Computed values

low-density amorphous InGaZnO$_4$ (4.75 g/cm³), hydroxyl's H at an O vacancy holding two H (charge +2) by LAK on r2SCAN geometries (remark: such values missed their lab check, which had only other elements; a learned potential made the glass; some sites include a lasting rearrangement of the glass) → size of the quadrupole coupling C_Q of ²H (mean over 8 sites) 0.276 MHz, size of the quadrupole coupling C_Q of ²H (lowest of 8 sites) 0.184 MHz, size of the quadrupole coupling C_Q of ²H (highest of 8 sites) 0.307 MHz, scatter (1σ) of the size of the quadrupole coupling C_Q of ²H (over 8 sites) 0.041 MHz
clean ruthenium (0001) surface, reaction Ru(dmpd)2 → C14H21Ru* + H* (by C-H scission; Ru(dmpd)2 = bis(2,4-dimethylpentadienyl)ruthenium), surface cell area 1.01 nm², p = 10 Pa by transition-state theory on optB88-vdW//r2SCAN+rVV10 (remark: r2SCAN+rVV10 missed its lab check on sticking probabilities; crowded by its periodic images; the adsorbed molecule has a nearly broken bond) → log10 of the net rate per site in s⁻¹, ignoring competing reactions (150 °C) 4.2, log10 of the net rate per site in s⁻¹, ignoring competing reactions (250 °C) 4.1, log10 of the net rate per site in s⁻¹, ignoring competing reactions (350 °C) 4.1, log10 of the net rate per site in s⁻¹, ignoring competing reactions (450 °C) 4.1
diamond cubic Si, V$_{Si}$-mediated C$_{Si}$ diffusion, path: the lowest for long-range travel, charge 0 by r2SCAN (remark: a change of spin could lower the barrier; a rival form or path lies close; this method missed its lab check) → lowest principal value of the saddle's elastic dipole less the ground state's orientation average (positive if it expands the crystal) -5.4 eV, middle principal value of the saddle's elastic dipole less the ground state's orientation average (positive if it expands the crystal) -3.6 eV, highest principal value of the saddle's elastic dipole less the ground state's orientation average (positive if it expands the crystal) 13.7 eV
a-Ta$_2$O$_5$ with a surface OH coverage of 4.7 per nm², reaction [C4H9S]* + MoCl5 → Cl* + [C4H9S]MoCl4 at a full inhibitor layer of butanethiol (bound by BuSH + OH* → C4H9S* + H2O; 3.1 per nm²), surface cell area 1.27 nm² by HSE06-D3(BJ)//r2SCAN+rVV10 (remark: not checked against measurements; in the adsorbed product the ligand only bridges to the surface; one patch of a glass that a learned potential made; other bonds change too; the slab has a lower form) → reaction energy (from the separated reactants to the adsorbed products) -1.34 eV
OH-terminated amorphous SiO$_2$ (4.1 OH nm⁻²), band of the umbrella of CH3 bonded to O (mixed with the scissor of CH2 bonded to two C; 3 modes per cell) at the reacting site after the step O-H* + Si(nPr)(OMe)3 → O-Si(nPr)(OMe)2* + MeOH, 1.5 nm² surface cell by rev-vdW-DF2 (remark: not checked against measurements; one small patch, and a learned potential made the glass; the product may have lower forms) → infrared intensity (per cell, field normal to the surface) 3.6 km/mol
HfO2 (Pca21), F migration by the vacancy mechanism, path: the lowest for long-range travel along one line, on O's site, paired with a vacancy of O, charge +3 by PBEsol (remark: the pair may not be bound; a rival form or path lies close; not checked against measurements) → migration volume (positive if pressure raises the barrier) 1.4 Å³, slope of the migration barrier with tensile biaxial strain in the (001) plane -15 meV/%, slope of the migration barrier with tensile strain under uniaxial stress along [100] 18 meV/%
the reaction N2H4* → NH2NH* + H* on Rh(111) precovered with 3.0 CH2CHCH2 per nm², 1.01 nm² cell by harmonic transition-state theory on RPBE//rev-vdW-DF2 → log10 of the forward rate constant in s⁻¹ (200 °C) 4.3, log10 of the forward rate constant in s⁻¹ (300 °C) 5.6, log10 of the forward rate constant in s⁻¹ (400 °C) 6.6, log10 of the backward rate constant in s⁻¹ (300 °C, per site at unit coverages) 4.8
TiN(111) capped by 1 ML O in the next-layer N positions, with one in three O bearing H, reaction O-H* + SiMe3(NMe2) → O-SiMe3* + HNMe2 (SiMe3(NMe2) = (dimethylamino)trimethylsilane), surface cell area 0.93 nm² by r2SCAN+rVV10 (remark: not checked against measurements) → reaction energy (from the separated reactants to the adsorbed products) -0.96 eV, reaction energy (from the separated reactants to the separated products) -0.77 eV, desorption energy of the gaseous product 0.19 eV
monoclinic ZrO$_2$, Te-on-O substitution (Te$_{O}$), O site surrounded by 3 Zr atoms averaging 2.09 Å away, m$_{tot}$(q = +1) = 1 μB, m$_{tot}$(q = 0) = 0 μB by HISS (remark: it has rearranged away from the named sites; one charge is never the lowest (negative U)) → mass-weighted displacement ΔQ between the charge states (+1/0) 3.58 amu^½ Å, largest displacement of an atom between the charge states (+1/0) 0.23 Å
zinc-blende InP (F-43m), Be on In's site, charge -1, no free-carrier scattering, 1e20 defects/cm³ by PBEsol (partly with r2SCAN force constants) + T-matrix and Boltzmann transport (remark: the same calculation in r2SCAN missed its lab check on dopants that give free carriers; the defect's scattering is probably a little low) → lattice thermal conductivity at 300 K (with only the defect's force-constant change) 34.0 W/(m K)
W in place of one Al atom 4.4 Å below the Al/Ir-terminated IrAl(110) surface by r2SCAN+rVV10 on rescaled rev-vdW-DF2 geometries (remark: the same calculation in rev-vdW-DF2 missed its lab check on pure metals) → substitution energy (W taken from solid W, Al returned to solid Al) 3.61 eV
gas-phase dissociative ionization e⁻ + InH2(OSiMe3) → InH(OSiMe3) + H⁺ + 2 e⁻ by ωB97M-V//ωB97X-D3(BJ) (remark: not checked against measurements) → thermochemical threshold energy at 0 K 16.42 eV